Computed values

Q: What does r2SCAN give for a (101)-oriented surface of CoNbSi in Pnma, no. 62 (non-spin-polarized)?
A: The electron work function is 4.04 eV.

Q: What does r2SCAN give for a (100)-oriented surface of Sb₂Si₂Ti₅ in Cmce, no. 64?
A: The electron work function is 4.75 eV.

Task: estimate the r2SCAN result for a (100)-oriented surface of ordered Ti₃Ge₀.₅Si₀.₅ in P4̄, no. 81.
Answer: electron work function 3.87 eV

Q: What does r²SCAN+rVV10 give for a (110)-oriented surface of tetragonal C₂Y?
A: The electron work function is 2.45 eV.